Computed values

Compound  Space group  Case  Theory  Remark  Electron affinity χ [eV]  measured
rhombohedral KO$_3$Br(11$\bar{2}$0)  R3m  thickness t = 5.9 Å  LDA  -  2.92  -
orthorhombic CuInS$_2$(110)  Pnma  thickness t = 9.2 Å  r2SCAN+D3(BJ)  -  4.67  CuInS2 (chalcopyrite, I-42d): electron affinity = 4.04 eV
tetragonal Cd$_2$OSe(110)  I$\bar{4}$2d  thickness t = 7.9 Å  r²SCAN  -  4.66  -
Cs2PdI2Cl4 (100) surface  I4/mmm  4.0 Å thin film  PBEsol  -  5.02  -
InGaSTe  -  v$_\text{Te}^{0}$ in a sheet, 36-atom host supercell  r2SCAN+D4  doubtful  5.12  -
Ca2B2SiO7  P-421m  (100) surface, 10.6 Å film  HSEsol  -  0.97  -
trigonal Sr$_3$P$_2$(10$\bar{1}$0)  P$\bar{3}$m1  thickness t = 8.8 Å  r²SCAN  -  3.02  -
Sr$_2$SbBr  -  thin film exposing the (001) face, approximately 10 Å thick, {100} in cubic notation, with bismuth replacing the outermost antimony  PBEsol  -  2.95  -